| compound | space group | theory | result |
|---|---|---|---|
| Ca4Cu2Au5 | P2/m | DFT-r2SCAN | unscreened Drude ħω_p 4.42 eV; lowest bare plasma energy over all polarisations 4.08 eV; lowest plasmon excitation energy 9.27 eV; plasmonic quality factor −ε1/ε2 at 633 nm 0.58; solar energy absorption of an opaque layer 37 %; VLT (10 nm film) 38 % |
| tetragonal LaNiRhGe₂ | I-4m2, no. 119 | DFT-r2SCAN | La atomic magnetic moment μ(La) 0.05 Bohr magnetons; Ni atomic magnetic moment μ(Ni) 0.57 Bohr magnetons; Rh atomic magnetic moment μ(Rh) 0.35 Bohr magnetons |
| monoclinic FrMnHP₃O₁₀ | C2, no. 5 | r2SCAN+U | main component Vzz of the EFG tensor at Fr 16.4 ×10²¹ V/m²; EFG asymmetry (Fr) 0.33; main component Vzz of the EFG tensor at Mn -5.46 ×10²¹ V/m²; EFG asymmetry (Mn) 0.12; unsigned quadrupole coupling constant (QCC) of Mn 43.6 MHz; frequency of the uppermost Mn NQR line 13.0 MHz |
| tetragonal ordered Cs₀.₈K₀.₂Br | I4/mmm, no. 139 | r2SCAN+rVV10 | me* (DOS) 0.39 mₑ; effective density of states in the conduction band at 300 K 6e+18 cm⁻³; energy difference between the first and second conduction bands 0.34 eV; hole effective mass mh* 8.0 mₑ; density of states effective mass of holes 15 mₑ; Nv at 300 K 1.4e+21 cm⁻³ |
| orthorhombic Ti₃PtC | Cmcm, no. 63 | DFT-r2SCAN | ε′(633 nm) -0.99; imaginary part of the dielectric function at 633 nm 20 |
| Fr4OsO4 | I4/m | r2SCAN+rVV10 | average Bader charge of Fr 0.82 e; average Bader charge of Os 1.54 e; average Bader charge of O -1.21 e |
| tetragonal PdZn₃ | I4/mmm, no. 139 | DFT-r2SCAN | unscreened Drude ħω_p 7.90 eV; lowest bare plasma energy over all polarisations 7.29 eV; lowest plasmon excitation energy 13.60 eV; plasmonic quality factor −ε1/ε2 at 633 nm 0.66; solar energy absorption of an opaque layer 24 %; VLT (10 nm film) 33 % |
| orthorhombic Ba₃Ni₄Ge₄ | Immm, no. 71 | DFT-r2SCAN | intraband plasma frequency 2.70 eV; r.m.s. Fermi speed 3.04 ×10⁵ m/s; ρλ 22.4 ×10⁻¹⁶ Ω m²; min. plasma freq. 1.98 eV; largest principal plasma frequency 3.33 eV; best-axis ρλ 15.0 ×10⁻¹⁶ Ω m² |
| rhombohedral La₂Pd₂Se | R-3m, no. 166 | r2SCAN+rVV10 | calculated band gap Eg 0.0 eV |
| Ca2TeO5 | C2/c | DFT-r2SCAN | B0 120 GPa |
| triclinic C₈H₇F₃O₆PbS | P-1, no. 2 | r2SCAN+rVV10 | 6s-projected electron count per Pb site in the occupied bands 1.9; occupied Pb 6s band center relative to the valence band maximum -5.65 eV; 6p-projected electron count per Pb site in the occupied bands 0.9; occupied Pb 6p band center relative to the valence band maximum -4.05 eV; 1s-projected electron count per H site in the occupied bands 0.6; occupied H 1s band center relative to the valence band maximum -6.06 eV |
| triclinic LiPuO₂(AsO₄) | P-1, no. 2 | DFT-r2SCAN | B0 54 GPa |